First-principles data

Calculations on N2 Sc3 Sn1 (P6$_3$/mmc, #194) with r2SCAN+rVV10 yield a density of 5.24 g/cm³, an energy above competing phases of 6 meV/atom, a cohesive energy of 6.03 eV/atom and a states at Fermi level of 0.21 per eV per atom.

Calculations on Sr3Ag4Zn4 (Immm) with DFT (r2SCAN) yield a density of 6.00 g/cm³, an energy above competing phases of 34 meV/atom, a cohesive energy of 2.31 eV/atom and a states at Fermi level of 0.50 per eV per atom.

With DFT (r2SCAN), we obtain for Ga1 Ni1 Zn1 (Pnma, #62) a density of 8.33 g/cm³, an energy above competing phases of 92 meV/atom, a cohesive energy of 3.23 eV/atom and a states at Fermi level of 0.34 per eV per atom.

Calculations on ordered Hg$_{0.5}$Cd$_{0.5}$O (C2/m, #12) with DFT (r2SCAN) yield a density of 8.89 g/cm³, an energy above competing phases of -17 meV/atom and a cohesive energy of 2.66 eV/atom.

With DFT (r2SCAN), we obtain for Pt12 Sc1 (R$\bar{3}$, #148) (non-spin-polarized) a density of 19.70 g/cm³, a cohesive energy of 5.87 eV/atom and a states at Fermi level of 1.317 per eV per atom.

Calculations on Se5 Ta1 (Cmcm, #63) (non-spin-polarized) with r2SCAN+D4 yield a density of 6.34 g/cm³ and a states at Fermi level of 0.244 per eV per atom.

With r2SCAN+rVV10, we obtain for ZnIn4P4S (R3m) a density of 4.63 g/cm³, an energy above competing phases of 38 meV/atom and a cohesive energy of 3.39 eV/atom.

Experiment gives O8 P2 Sn1 Sr1 (C2/c) a density of 4.146 g/cm³ (single crystal, 298 K, X-ray density, single-crystal X-ray diffraction). With r2SCAN+rVV10, we obtain for O8 P2 Sn1 Sr1 (C2/m, #12) a density of 4.20 g/cm³ and a cohesive energy of 5.57 eV/atom.